CdZnNi₆O₁₄ (R3, #146) was studied in DFT-PBEsol, where its mixing energy relative to Ni₃ZnO₇ and Ni₃CdO₇ in the R3̄ structure equals 13.10 meV atom⁻¹.